formula	symmetry	system	theory	remark	result
one Cl atom replacing one O atom in amorphous In-Ga-Zn oxide (In:Ga:Zn atomic ratio 1:4:1)	-	at an O site with original Ga–O bond lengths of 1.88, 1.89 and 2.00 Å, EF at the CBM, referenced to ½Cl2 and ½O2	r2SCAN	a learned potential made the glass; not checked against measurements; one site in one model; may include the glass's own relaxation; the ion has left its site, so it's more like an interstitial near a neutral vacancy; includes a lasting rearrangement of the glass	defect formation energy, q = -1 3.07 eV
otherwise clean Si0.5Ge0.5(001)-2×1, strained to the lattice of Si (−2.0%)	-	reaction SiCl2* → SiCl* + Cl* (decomposition of an adsorbed fragment; the group's Cl moves to a surface Si atom that is two bonds from its site) bridging the two atoms of one dimer (Si and Si), 2.36 nm² cell	rev-vdW-DF2//r2SCAN+rVV10	not checked against measurements; one random arrangement of the alloy	ΔrE -0.14 eV; energy of reaction to the product, lowest-energy site found -0.21 eV
reaction AlH(Me-amd)* → Al(Me-amd)* + H* on Ru(0001)	-	Me-amd: N,N'-dimethylacetamidinate	rev-vdW-DF2	this method missed its lab check	energy barrier for the surface reaction from the adsorbed initial state 0.10 eV
Mo(110) slab with a p(2×1) array of O adatoms in threefold-coordinated hollows (½ monolayer)	-	N atom (bonded to 2 C) of intact adsorbed 1,2,4-triazole, surface coverage 0.89 nm⁻²	PBEsol ΔSCF on r2SCAN+rVV10 geometries	its lab check passed, but had no case like this	N 1s BE (vs. EF, one-point calibration to experiment) 399.08 eV
a-InGaZnO4 obtained at a quenching rate of 270 K ps⁻¹	-	In atom (bonded to 6 O at 2.14 to 2.24 Å), quenched, defect-free, sample ID 3	LAK on r2SCAN geometries	such values missed their lab check, which had only other elements; a learned potential made the glass	C_Q (e²qQ/h) of ¹¹⁵In -81 MHz
amorphous In-Zn oxide (In:Zn = 5:1)	-	In atom (neighbours O at 2.04, 2.06 and 2.07 Å; nearest metal Zn at 3.09 Å; 1.73 Å from the defect) with the most spin in its sphere at an O vacancy (charge +1; the missing O was bonded to 1 In and 2 Zn; nearest metals In at 1.7 Å, Zn at 2.1 Å, Zn at 2.7 Å, In at 3.6 Å and In at 3.6 Å)	HSE06 on r2SCAN geometries	a learned potential made the glass; this form is never the stable one in HSE06	integrated s spin density within the atom's PAW sphere 0.132 electrons; p contribution to the atom's net spin in its projector augmented-wave (PAW) sphere 0.106 electrons; local d spin magnetization in the PAW sphere 0.002 electrons
hydroxyl-covered α-Al2O3(0001) surface bearing 15.3 bridging OH groups nm⁻²	-	reaction O-H* + W(NtBu)2(NMe2)2 → O-W(NtBu)2(NMe2)* + HNMe2 (first ligand exchange), 1.37 nm² surface cell	transition-state theory on rev-vdW-DF2//r2SCAN+rVV10	r2SCAN+rVV10 missed its lab check on barriers; a lower path may exist	log10 k (s⁻¹) for barrier crossing from the adsorbed state, 100 °C 2.5; log10 k (s⁻¹) for barrier crossing from the adsorbed state, 200 °C 4.4; log10 k (s⁻¹) for barrier crossing from the adsorbed state, 300 °C 5.6; log10 k (s⁻¹) for barrier crossing from the adsorbed state, 400 °C 6.4
gas-phase reaction SiH3OCH(CH2N(CH3)2)(CH3) → CH3N(CH3)CH2C(CH3)O + SiH4	-	-	transition-state theory on PBE0-D3(BJ) with Lindemann falloff	the same calculation in ωB97M-V missed its lab check on main-group rates	log10 of the pressure-dependent rate constant in s⁻¹ at 300 °C and 100 Pa of N2 -9.5
the first transition state in the aqueous cleavage of the Si-N bond of Si(OH)3-NHSiH3 (a cluster model of silicon nitride) by two HF	-	3 further explicit waters, etchant at 1 mol/L, its parts already together, associative path; at this point: Si-F forms and H transfer	ωB97M-V/SMD//B3LYP-D4	-	Wiberg bond order between the central Si and the leaving N 0.50; intrinsic atomic orbital partial charge on the central silicon atom 1.89 e; IAO atomic charge on the departing N atom -0.94 e; Si-F WBO (bond being formed) 0.17
monoclinic HfO2	-	Sn(Hf) defect, q = -2, n_def = 1 × 10²⁰ cm⁻³, no scattering by free carriers	r2SCAN + T-matrix and Boltzmann transport	this method missed its lab check on dopants that give free carriers; the defect's scattering is probably a little low; the host's anharmonic force constants fit less well than usual	average defect scattering rate of 1.5 THz phonons from the force-constant difference alone 6.6 ns⁻¹; average defect scattering rate of 2 THz phonons from the force-constant difference alone 30 ns⁻¹; average defect scattering rate of 3 THz phonons from the force-constant difference alone 83 ns⁻¹; average defect scattering rate of 4 THz phonons from the force-constant difference alone 73 ns⁻¹; average defect scattering rate of 6 THz phonons from the force-constant difference alone 95 ns⁻¹; average defect scattering rate of 8 THz phonons from the force-constant difference alone 130 ns⁻¹
F-covered InP(110) at a coverage of 10.9 F atoms/nm², starting from the clean surface	-	1.47 nm² surface cell	rev-vdW-DF2//r2SCAN+rVV10	a rebuilt layer, which a real surface needn't reach; r2SCAN+rVV10 missed its lab check on level shifts	ΔV_vac relative to the unmodified surface, referenced to the bulk-like potential in the slab interior 0.81 eV
Br-terminated Ge(100)-(2×1) (one Br per dimer atom)	-	etch step (*Ge)2(*GeBr)GeBr + HBr(g) → (*Ge)(*GeBr)GeBr2 + *GeH (HBr breaking the Ge-Ge back bond), 1.28 nm² surface cell	r2SCAN+rVV10	-	zero-point energy correction to the barrier relative to the adsorbed reactant -0.05 eV; ZPE correction to ETS (referenced to the separated reactants) -0.03 eV; zero-point vibrational energy (ZPVE) correction to the pre-reaction adsorption energy 0.02 eV; ΔZPE_rxn (separated reactants → product) 0.05 eV
W (110), bare	-	reaction SiH3(NiPr2) → SiH2(NiPr2)* + H* (SiH3(NiPr2) = (diisopropylamino)silane) at a full inhibitor layer of butanethiol (bound by BuSH → C4H9* + S* + ½ H2; 2.7 per nm²), 1.48 nm² supercell	r2SCAN+rVV10	the inhibitors move aside, over an unknown barrier	qB(reacting Si, TS) from Bader charge analysis 1.51 e; qB(reacting H, TS) from Bader charge analysis -0.40 e
β-Ga2O3	-	N(O)–V(O) complex, charge +2, spin 1/2, on the O site with 4 Ga at a mean 2.01 Å and the O site with 3 Ga at a mean 1.87 Å, about C1 symmetry, nucleus: Ga with 3 O at 1.83 to 1.87 Å and 1 N at 1.90 Å, 1.9 Å from the atom with the most spin	HSE06	-	⁶⁹Ga quadrupole coupling constant 13.0 MHz; EFG asymmetry (Vxx − Vyy)/Vzz 0.54; net spin within the atom's Voronoi cell -0.001 electrons; PAW-sphere s spin population of the atom -0.007 electrons; l = 1 component of the spin population in the atom's PAW sphere -0.009 electrons; d-projected spin magnetization within the atom's PAW sphere 0.009 electrons
α-quartz SiO2(0001) with 9.7 geminal silanols per nm²	-	ordered monolayer of the aminosilane C16H34F3NSi (O-H* + R-SiMe2(NMe2) → O-SiMe2R* + HNMe2, R = 12,12,12-trifluorododecyl)	rev-vdW-DF2	not checked against measurements; a small difference, which magnifies errors	differential reaction energy per molecule from 1.95 to 2.44 molecules/nm² (negative = favorable) -1.2 eV; differential reaction energy per molecule from 2.44 to 3.25 molecules/nm² (negative = favorable) -0.1 eV
Al3Ti	I4/mmm	Ti vacancy, D022 structure	PBEsol	the same calculation in r2SCAN missed its lab check on diffusion in compounds	basal-plane migration energy 2.72 eV; Ea for diffusion in the a–b plane, formation energy included, stoichiometric material at 300 °C 4.19 eV
α-AlF3(01-12) at the pentacoordinated surface site	-	ligand transfer F* + GaCl3 → Cl* + GaFCl2, which hands Cl to a top Al atom (originally bonded to 5 F), 1.92 nm² surface cell	ωB97M-V//r2SCAN+rVV10	r2SCAN+rVV10 missed its lab check on barriers; no saddle was found; the ligand ends on another atom	ΔE‡ relative to the adsorbed state 2.48 eV
reaction Si3H8* + Br* → SiH3SiH2SiH2* + HBr* on Si-terminated ZrSi2(021) (axes c < a < b)	-	-	harmonic transition-state theory on optB88-vdW//rev-vdW-DF2	the same calculation in rev-vdW-DF2 missed its lab check on barriers; a pose with a barely broken bond is lower	log10 k_fwd (s⁻¹ per site, unit coverages) at 200 °C -5.6; log10 k_fwd (s⁻¹ per site, unit coverages) at 300 °C -2.3; log10 k_fwd (s⁻¹ per site, unit coverages) at 400 °C -0.1
dissociative electron capture by gaseous Rh(PF3)3 to form the Rh(PF3)2⁻ anion and neutral PF3	-	-	B2GP-PLYP-D3(BJ)//ωB97X-D3(BJ)	not checked against measurements	0 K thermochemical threshold energy -1.40 eV
gaseous Mg(EtCp)	-	name: (ethylcyclopentadienyl)magnesium	r2SCAN-D4//ωB97X-D3(BJ)	not checked against measurements	vertical ionisation energy (VIE) 6.69 eV; adiabatic ionization energy (AIE) 6.45 eV; vertical electron affinity EA_v 0.61 eV; adiabatic electron affinity 0.87 eV; anion vertical electron detachment energy (VEDE) 1.14 eV
bare TiN(100)	-	reaction HexSH → C6H13S* + H* (by S-H scission, on the surface's metal atoms; HexSH = hexanethiol), 1.16 nm² cell	rev-vdW-DF2//r2SCAN+rVV10	r2SCAN+rVV10 missed its lab check on barriers; a structure isn't fully relaxed; crowded by its periodic images	ΔE‡ (from the adsorbed state) 0.62 eV; energy of the transition state with respect to the separated reactants -0.50 eV
CH2CHOH adsorbed on Cu(111)	-	-	rev-vdW-DF2	-	ΔZPE_ads 0.03 eV; net adsorbate charge (Bader partitioning of the electron density) 0.07 e; work function change upon adsorption at one adsorbate per 0.9 nm² -0.65 eV; highest unscaled harmonic adsorbate frequency ω_max 3498 cm^-1
6-cation-layer free-standing (10-10) slab of hexagonal wurtzite AlN (P63mc)	-	(2×1) cell, 1 H2O(ads)/31 Å² on each side	one-shot HSE06 on r2SCAN+rVV10 orbitals and geometries	this method missed its lab check; sensitive to the arrangement of H; the k-mesh can miss a band edge	ionization energy from the bulk VBM averaged over both surfaces 5.31 eV
Heusler Zn2AuAg	-	r2SCAN-optimized geometry	PBEsol	-	ρ₀λ product (constant mean free path approximation) 8.49 ×10⁻¹⁶ Ω m²